Calculated properties

| formula | case | theory | remark | result |
|---|---|---|---|---|
| anatase TiO2 (I41/amd) with H on 3.12% of the O sites (1.8×10²¹ cm⁻³) | periodic array of neutral dopants, at the undoped r2SCAN lattice, no spin-orbit coupling | HSE06 on r2SCAN geometries | this method missed its lab check | optical effective mass m*_opt from rigidly filling the undoped host's conduction band with as many electrons 1.01 m0; unscreened free-carrier plasma energy from rigid filling of the undoped host's conduction bands to the same electron concentration 1.58 eV |
| As-doped Si3Ge (P-4m2, 1.04% of Si sites substituted, 3.8×10²⁰ cm⁻³) | ordered alloy, neutral dopants (periodic supercell), site neighbored by 2 Si and 2 Ge, pristine r2SCAN lattice, site symmetry mm2, spin-orbit coupling excluded | LAK on r2SCAN geometries | the same calculation in HSE06 missed its lab check; another form is close in energy, and other methods may prefer it; the sampled k-points may miss some valleys | m*_opt (undoped host + jellium, same electron concentration) 0.440 m0; Drude plasma frequency of the pristine host with the same electron concentration and a uniform compensating background 1.09 eV |
| Mg-doped InAlP2 (P-4m2, 6.25% of In sites substituted, 6.8×10²⁰ cm⁻³) | non-SOC calculation, ordered alloy host at its undoped r2SCAN lattice constants, periodic neutral impurity array | HSE06 on r2SCAN geometries | this method missed its lab check | conductivity effective mass of the undoped host with the same number of holes in the rigid-band model 0.637 m0; unscreened ħω_p (undoped host, rigid bands, same hole concentration) 1.21 eV |
| BAs (F-43m) with Be on 1.56% of the B sites (5.7×10²⁰ cm⁻³) | periodic array of neutral dopants, at the undoped r2SCAN lattice, no spin-orbit coupling | TASK on r2SCAN geometries | the same calculation in HSE06 missed its lab check | conductivity effective mass of the undoped host with the same number of holes in the rigid-band model 0.292 m0; unscreened ħω_p (undoped host, rigid bands, same hole concentration) 1.64 eV |